Computed values

r²SCAN0 predicts that Ba2Si3O8 (P21/c) has a net magnetic moment of 0.00 μB per atom.

HSE06+D3 gives In2SiTe (I-42d) a volume of 30.5 Å³ per atom.

hybrid DFT (HSE06) predicts that pseudowollastonite-type SrSiO3 has a static dielectric constant of 7.5. Experimentally, SrSiO3 (C2/c) has a static permittivity of 7 (approximate value).

DFT (r2SCAN) predicts that Mo3Si (P42/nbc) has a ratio of the second-greatest to the greatest of the three principal plasma energies of 0.60, a share of sunlight that a flat surface absorbs of 37 %, a transmittance of daylight through a film 10 nm thick of 15 %, a plasmonic quality −ε1/ε2 at 633 nm of 0.10, a reflectance at 633 nm of 63 % and a contrast of the reflectance between polarisations at 633 nm of 1 points.

DFT (r2SCAN) gives the (102) surface of SrZnPF (P4/nmm) a surface energy of 0.60 J/m².

DFT (r2SCAN) gives PrGeH (Cmcm) a density of 6.68 g/cm³, an energy above competing phases of -85 meV/atom and a states at Fermi level of 0.16 per eV per atom.

DFT (r2SCAN) predicts that Rb6MgCl8 (Fm-3m) has a lattice thermal conductivity along a at 300 K by the Boltzmann equation in r2SCAN of 0.90 W/(m K), a lattice thermal conductivity along b at 300 K by the Boltzmann equation in r2SCAN of 0.90 W/(m K), a lattice thermal conductivity along c at 300 K by the Boltzmann equation in r2SCAN of 0.90 W/(m K), a free path beyond which half of the heat is carried at 300 K by the Boltzmann equation in r2SCAN of 14.1 nm, a mean lattice thermal conductivity with one isotope of each element at 300 K by the Boltzmann equation in r2SCAN of 0.90 W/(m K) and a share of the heat-carrying phonons' scattering that is by four-phonon collisions at 300 K by the Boltzmann equation in r2SCAN of 14.3 %.

Meep, on r²SCAN predicts that Sc2SiTe (Cmcm) has a wire-grid extinction ratio at 193 nm of 22.2 dB and a wire-grid transmittance at 193 nm of 30 %.

DFT (r2SCAN) predicts that the (110) surface of Fe2Al9 (P21/c) has a surface energy of 1.31 J/m².

AMSET without the carriers' screening of phonons (r²SCAN's bands fitted to HSE06's, with spin-orbit coupling) gives CuMgInTe3 (C2221) (temperature: 600, bands: hse06, carriers: holes, doping: 19) a mobility of holes at 600 K by AMSET of 38 cm²/(V s), a mobility of holes at 600 K by AMSET along the second-best axis of 40 cm²/(V s), a share of polar phonons in the pure crystal's scattering of holes at 600 K of 97 %, a rate at which polar phonons scatter holes in the pure crystal at 600 K of 70.2 per ps, a mobility with 10¹⁹ holes per cm³ at 600 K by AMSET of 30 cm²/(V s) and a conductivity with 10¹⁹ holes per cm³ at 600 K by AMSET of 49 S/cm.

r²SCAN, harmonic predicts that chalcopyrite AgAlSe2 has a lowest optical phonon at Γ (negative if imaginary) by r2SCAN of 28 cm⁻¹, a highest phonon at Γ without the LO shift by r2SCAN of 360 cm⁻¹, a lowest phonon among the waves that double the cell (negative if imaginary) by r2SCAN of 27 cm⁻¹, a most imaginary phonon (negative, or 0 if there is none) by r2SCAN of 0 cm⁻¹, a top of the phonon spectrum by r2SCAN of 389 cm⁻¹ and a mean phonon frequency by r2SCAN of 170 cm⁻¹.

DFT (r2SCAN) gives the (201) surface of Fe2CuGe2 (Pnma) a surface energy of 1.39 J/m².

DFT (r2SCAN) predicts that the (103) surface of TlBi2O6 (P42/mnm) has a surface energy of 0.85 J/m².

Eliashberg theory (on r²SCAN's linear response, with PBEsol's spin-orbit correction) predicts that AuSb (Fm-3m) has a coherence length without defects in r2SCAN, with any correction for spin-orbit coupling of 208 nm, a product of λ and the phonons' mean square energy in r2SCAN, with any correction for spin-orbit coupling of 78 meV² and a logarithmic mean energy of the phonons that couple in r2SCAN, with any correction for spin-orbit coupling of 7.9 meV.

DFT (r2SCAN) predicts that the (0001) surface of Mg3Ag (P63/mmc) has a surface energy of 0.81 J/m².

r²SCAN+rVV10 predicts that NdW6Se8 (R-3) has a spin polarisation of the current, negative for the minority spin of 0.00 %, a root-mean-square Fermi velocity of 1.75 10⁵ m/s, a lowest plasma frequency of any direction of 0.94 eV, a resistivity times mean free path of 49.2 10⁻¹⁶ Ω m², a resistivity times mean free path, along the best axis of 24.4 10⁻¹⁶ Ω m² and a resistivity times mean free path, along the worst axis of 100.3 10⁻¹⁶ Ω m².

DFT (r2SCAN) gives Y5In2O2 (Imma) a net magnetic moment of 0.00 μB per atom.

DD-r²SCANH with spin-orbit coupling gives Mg2GaSbO6 (R3) an excess of the least direct gap over the band gap by DD-r2SCANH of 0.19 eV.

DFT (r2SCAN) gives NbCoSn (F-43m) a static dielectric constant of 34.2.

DFT (r2SCAN) gives the (103) surface of HfNb2C2 (Immm) a surface energy of 2.19 J/m².

r²SCAN+D4 gives BiGeTe3 (R-3) (temperature: 300) a lattice thermal conductivity in its best direction at 300 K by the Boltzmann equation in r2SCAN of 2.68 W/(m K), a mean lattice thermal conductivity with one isotope of each element at 300 K by the Boltzmann equation in r2SCAN of 2.04 W/(m K), a share of the heat-carrying phonons' scattering that is by four-phonon collisions at 300 K by the Boltzmann equation in r2SCAN of 9.7 %, a free path beyond which half of the heat is carried at 300 K by the Boltzmann equation in r2SCAN of 47.2 nm, a lattice thermal conductivity along a at 300 K by the Boltzmann equation in r2SCAN of 2.68 W/(m K) and a lattice thermal conductivity along b at 300 K by the Boltzmann equation in r2SCAN of 2.68 W/(m K).

DFT (r2SCAN) predicts that Li5NbO5 (P-1) has a net magnetic moment of 0.00 μB per atom.

r²SCAN+rVV10 predicts that TaFeP (Pnma) has a net magnetic moment of 0.00 μB per atom.

harmonic phonons in HSE06 (with PBEsol+U's Born charges) gives NdVO3 (P21/m) a mean phonon frequency by HSE06 of 336 cm⁻¹, a zero-point energy by HSE06 of 62.4 meV per atom, a lowest phonon among the waves that double the cell (negative if imaginary) by HSE06 of 69 cm⁻¹, a top of the phonon spectrum by HSE06 of 712 cm⁻¹, a root-mean-square displacement of O along one axis at 0 K by HSE06 of 0.0551 Å and a mean force constant of O by HSE06 of 178 N/m.